DFT results

The ligand transfer F* + Al(CH3)3 → CH3* + AlF(CH3)2, which hands CH3 to a top Hf atom (originally bonded to 5 F and 3 O) on F-terminated m-HfO2(-111) (18.3 F nm⁻²) (A = 1.31 nm² per surface cell) was studied in r2SCAN+rVV10 (remark: not checked against measurements; the starting site has a lower form; the surface is metastable, as it has a lower form), where its energy of the most stable bound state found, relative to the separated reactants equals -1.72 eV and its ΔE_rxn from the most strongly bound state found to the separated products equals 1.95 eV.
Within HSE06-D3(BJ)//r2SCAN+rVV10, the ligand transfer F* + AlCl(CH3)2 → CH3* + AlFCl(CH3), which hands CH3 to a top Al atom (originally bonded to 5 F) on α-AlF3, (11-20) surface (A = 1.39 nm² per surface cell) (remark: not checked against measurements) is found to have an energy of the most stable bound state found, relative to the separated reactants of -3.01 eV and a ΔE_rxn from the most strongly bound state found to the separated products of 2.85 eV.
The ligand transfer F* + Zn(CH3)2 → CH3* + ZnF(CH3), which hands CH3 to a top Al atom (originally bonded to 2 O and 2 F) on fluorinated α-Al2O3(0001) with 10.2 F/nm² (A = 1.37 nm² per surface cell) was studied in r2SCAN+rVV10 (remark: not checked against measurements; the starting site has a lower form), where its energy of the most stable bound state found, relative to the separated reactants equals -1.33 eV and its ΔE_rxn from the most strongly bound state found to the separated products equals 1.89 eV.
Within r2SCAN+rVV10, the ligand transfer F* + ZrCl4 → Cl* + ZrFCl3, which hands Cl to a top Li atom (originally bonded to 5 F) on (100) facet of LiF (A = 1.18 nm² per surface cell) (remark: not checked against measurements) is found to have an energy of the most stable bound state found, relative to the separated reactants of -1.14 eV and a ΔE_rxn from the most strongly bound state found to the separated products of 1.24 eV.
The ligand transfer F* + AlCl3 → Cl* + AlFCl2, which hands Cl to a top Zr atom (originally bonded to 5 F and 3 O) on F-terminated m-ZrO2(-111) (18.0 F nm⁻²) (A = 1.33 nm² per surface cell) was studied in r2SCAN+rVV10 (remark: not checked against measurements; the starting site has a lower form; the surface is metastable, as it has a lower form), where its energy of the most stable bound state found, relative to the separated reactants equals -1.77 eV and its ΔE_rxn from the most strongly bound state found to the separated products equals 1.94 eV.
Within rev-vdW-DF2//r2SCAN+rVV10, the ligand transfer F* + AlCl2(CH3) → Cl* + AlFCl(CH3), which hands Cl to a top Al atom (originally bonded to 4 F and 2 O) on amorphous AlOF model (A = 1.39 nm² per surface cell) (remark: not checked against measurements; one site of one small amorphous model; the starting site has a lower form) is found to have an energy of the most stable bound state found, relative to the separated reactants of -1.62 eV and a ΔE_rxn from the most strongly bound state found to the separated products of 1.68 eV.
The ligand transfer F* + SOCl2 → Cl* + SOFCl, which hands Cl to a top Zn atom (originally bonded to 5 F) on (110) facet of ZnF2 (A = 1.65 nm² per surface cell) was studied in r2SCAN+rVV10 (remark: not checked against measurements), where its energy of the most stable bound state found, relative to the separated reactants equals -1.45 eV and its ΔE_rxn from the most strongly bound state found to the separated products equals 1.12 eV.
The ligand transfer F* + Al(CH3)3 → CH3* + AlF(CH3)2, which hands CH3 to a top Zr atom (originally bonded to 6 F) on beta-ZrF4 (-111) (A = 1.80 nm² per surface cell) was studied in r2SCAN+rVV10 (remark: not checked against measurements), where its energy of the most stable bound state found, relative to the separated reactants equals -1.67 eV and its ΔE_rxn from the most strongly bound state found to the separated products equals 2.01 eV.
The ligand transfer F* + Hacac → acac* + HF, which hands acac to a top Ga atom (originally bonded to 3 N and 3 F) on GaN(0001), with three F for every four top Ga atoms (1.40 nm² cell) was studied in HSE06-D3(BJ)//r2SCAN+rVV10 (remark: not checked against measurements; the polar slab has an unscreened field), where its energy of the most stable bound state found, relative to the separated reactants equals -3.31 eV.